{"compound": "clean (-111)-oriented monoclinic HfO2 surface", "system": "surface Hf atom (bonded to 7 O; 1.4 Å below the surface's top heavy atom; one of 3 alike)", "method": "r2SCAN on r2SCAN+rVV10 geometries", "ground-state partial charge on Hf from Bader analysis [e]": 2.62, "final-state Bader charge of Hf, including the core-hole charge [e]": 2.76}